Simulation summary

With HSE06, we obtain for Tl3Pr2AcS6 (No. 12) (remark: 4f levels left out) a computed bandgap of 2.38 eV.
Calculations on Bi2Ti3(PO4)6 (R3) with r2SCAN yield a n(P 3p) per atom summed over filled states of 1.0, a DOS-weighted average of E − E_VBM over occupied P 3p states of -5.09 eV, a n(O 2p) per atom summed over filled states of 5.0 and a DOS-weighted average of E − E_VBM over occupied O 2p states of -2.86 eV.
Calculations on La2NiPt3Ga4 (P-4m2) with r2SCAN yield an absorption cross section per particle volume (C_abs/V) for a small sphere immersed in water, 400 to 700 nm of 22 μm²/μm³ and an absorption cross section per particle volume (C_abs/V) for a small sphere immersed in water, 700 to 1350 nm of 6.0 μm²/μm³.
With r2SCAN + SOC, we obtain for Y2RhPt9 (P4/mmm) a magnetic anisotropy constant K of -2.39 MJ/m³, an E_MCA of -3.0 meV per magnetic atom and a spin-only magnetisation of 0.17 T.
With r2SCAN+rVV10, we obtain for CsRb2AgS2 (Pnnm) a b-axis hole mass mh,b of 2.9 m₀, a hole eff. mass (a direction) of 3.6 m₀ and a mh* along c of 9.7 m₀.
With r2SCAN+rVV10 shifted to the HSE06 gap, we obtain for C14H9BrOS (P21) a static refractive index n(0) of 1.89, a high-frequency dielectric constant of 3.57, a real refractive index (589 nm) of 1.95, a Δn(λ → ∞) of 0.082, a double refraction for 589 nm light of 0.092 and a νd of 21.
With HSE06, we obtain for K3AgSe2 (No. 167) a computed lowest direct bandgap of 3.15 eV and a computed band gap in the presence of spin-orbit coupling of 2.91 eV.
Calculations on SrCa2BiN (No. 123) with r2SCAN+rVV10 yield a n(Bi 6s) per atom summed over filled states of 1.8, a DOS-weighted average of E − E_VBM over occupied Bi 6s states of -10.47 eV, a n(Bi 6p) per atom summed over filled states of 4.9, a DOS-weighted average of E − E_VBM over occupied Bi 6p states of -1.97 eV, a n(N 2p) per atom summed over filled states of 4.9 and a DOS-weighted average of E − E_VBM over occupied N 2p states of -1.59 eV.
With r2SCAN, we obtain for CaIn4Ga2 (No. 125) a ⟨q_Bader⟩(Ca) of 1.39 e, a ⟨q_Bader⟩(In) of -0.07 e and a ⟨q_Bader⟩(Ga) of -0.56 e.
With r2SCAN+rVV10, we obtain for ordered BaSe0.5S0.5 (No. 141) a Vzz(Ba) of 1.53 ×10²¹ V/m², a barium electric field gradient (EFG) asymmetry parameter of 0.60, a magnitude of e²qQ/h at the Ba site of 8.74 MHz, a highest-frequency Ba NQR line of 4.63 MHz, a Vzz(Se) of 0.97 ×10²¹ V/m² and a selenium electric field gradient (EFG) asymmetry parameter of 0.00.
Calculations on Bi2SeS2 (No. 166) with GW (G₀W₀@r2SCAN) yield a computed bandgap of 1.35 eV.
With HSE06, we obtain for C22H30Cl4N8Pd (No. 2) a computed bandgap of 3.66 eV.
With r2SCAN, we obtain for RhIn3 (No. 62) an interband ε2 at 0.5 eV of 64, an interband ε2 at 0.75 eV of 39, an interband ε2 at 1 eV of 29, an interband ε2 at 1.25 eV of 22, an interband ε2 at 1.5 eV of 23 and an interband ε2 at 2 eV of 25.
With r2SCAN+U, we obtain for Ca2CoWO6 (No. 14) an antiferromagnetic ordering temperature of 21 K, a mean-field transition temperature TMF of 29 K, a Weiss temperature θW of -29 K, a magnon band width of 5.2 meV and a maximum magnon velocity v_max of 3.3 km/s.
Calculations on BaLaMnTe4 (No. 11) with r2SCAN+rVV10 yield a largest local spin moment inside an integration sphere of 4.15 μ_B.
With r2SCAN, we obtain for La2MgZn (P4/mmm) an elastic constant C11 of 80.6 GPa, an elastic constant C12 of 6.1 GPa, an elastic constant C13 of 32.6 GPa, an elastic constant C33 of 56.5 GPa, an elastic constant C44 of 37.5 GPa and an elastic constant C66 of 9.4 GPa.
Calculations on Zr5Ni4Al (No. 83) with r2SCAN yield an enthalpy of formation of -0.47 eV atom⁻¹.
Calculations on La2NiPt3As4 (No. 115) with r2SCAN yield a crystal density of 10.5 g/cm³.
Calculations on LaPt2Ge (Pnma) with r2SCAN yield a product of resistivity and electron mean free path along the least favourable axis of 59.6 ×10⁻¹⁶ Ω m².
Calculations on tin-119 Mössbauer spectra of TaNi9Sn2 (No. 123) with r2SCAN yield a Sn isomer shift δ (vs. CaSnO3 or SnO2) of 1.37 mm/s, a Sn quadrupole splitting of -0.11 mm/s, a Vzz(Sn) of 1.27 ×10²¹ V/m² and a tin electric field gradient (EFG) asymmetry parameter of 0.00.
Calculations on Sr3ZnON2 (P4/mmm) with HSE06 yield a computed lowest direct bandgap of 1.95 eV and a computed band gap in the presence of spin-orbit coupling of 1.83 eV.
With r2SCAN, we obtain for Ca5PdPt2 (No. 140) an interband ε2 at 0.5 eV of 64, an interband ε2 at 0.75 eV of 40, an interband ε2 at 1 eV of 28, an interband ε2 at 1.25 eV of 19, an interband ε2 at 1.5 eV of 14 and an interband ε2 at 2 eV of 12.
Calculations on K5PoO6 (No. 12) with r2SCAN yield an absolute value of the spin moment μS at the O site (SOC included) of 0.16 μ_B and a total ms (with SOC) of 1.00 μB per formula unit.
Calculations on Zr6ON2 (Pnnm) with r2SCAN yield an elastic constant C44 of 96.1 GPa, an elastic constant C55 of 83.9 GPa and an elastic constant C66 of 80.2 GPa.
With r2SCAN, we obtain for CaGaSn (No. 194) an elastic constant C11 of 108 GPa, an elastic constant C12 of 33.2 GPa, an elastic constant C13 of 24.8 GPa, an elastic constant C33 of 61.9 GPa and an elastic constant C44 of 34.2 GPa.
Calculations on Y4SbTe2Se (P2/m) with r2SCAN+rVV10 yield a dNN(Y–Se) of 2.89 angstrom, a dNN(Y–Sb) of 2.99 angstrom and a dNN(Y–Te) of 3.08 angstrom.
Calculations on KGeON (Pca21) with r2SCAN yield a DOS effective mass md* of the conduction band of 0.37 m₀, an effective density of states in the conduction band at 300 K of 5.7e+18 cm^-3, an energy difference between the first and second conduction bands of 2.04 eV, an effective mass of a hole (m*h) of 3.9 m₀, a mh* (DOS) of 4.2 m₀ and a VB effective density of states at 300 K of 2.2e+20 cm^-3.
With r2SCAN, we obtain for Fe2Pd6Zn (No. 69) a cell volume per atom of 14.3 A^3/atom.
With r2SCAN+rVV10, we obtain for C6H13O3PSe (No. 9) a Vzz(P) of -5.78 ×10²¹ V/m², a phosphorus electric field gradient (EFG) asymmetry parameter of 0.47, a Vzz(Se) of -53.4 ×10²¹ V/m² and a selenium electric field gradient (EFG) asymmetry parameter of 0.44.
With r2SCAN, we obtain for HfRh4Zn2In (No. 123) a Hf 5d PDOS at EF (states/eV/Hf atom) of 0.18, a Rh 4d PDOS at EF (states/eV/Rh atom) of 0.21, a Zn 3d PDOS at EF (states/eV/Zn atom) of 0.005, an In 5s PDOS at EF (states/eV/In atom) of 0.008 and an In 5p PDOS at EF (states/eV/In atom) of 0.14.
Calculations on Ce6CO5 (C2/m) with r2SCAN yield a n(Ce 5d) per atom summed over filled states of 1.7, a band center ε_5d − EF of occupied Ce states of -3.25 eV, a n(Ce 4f) per atom summed over filled states of 1.1, a band center ε_4f − EF of occupied Ce states of -0.73 eV, a n(C 2p) per atom summed over filled states of 3.0 and a band center ε_2p − EF of occupied C states of -2.14 eV.
Calculations on CsLiSnSe2 (No. 12) with r2SCAN+rVV10 yield a cell volume per atom of 33.1 A^3/atom.